amorphous SiO2 with 4.1 OH per nm², etch step (*O)3Si(OH) + HF(g) + H2O(g) → (*O)2SiF(OH) + *OH + H2O(g) (HF breaking the Si-O back bond, with H2O as the proton's relay), at a site where one Si atom starts bonded to O at 1.60, O at 1.63, O at 1.64, O at 1.64 Å, 1.45 nm² cell / HSE06-D3(BJ)//r²SCAN+rVV10 (remark: r2SCAN+rVV10 missed its lab check on barriers; a higher saddle may lie on the way; one patch of a glass that a learned potential made; one site of one small amorphous model; the surface is metastable, as it has a lower form) / activation barrier (from the adsorbed state) 1.21 eV / transition-state energy (relative to the separated reactants) -0.11 eV / reverse barrier (from the adsorbed products) 0.38 eV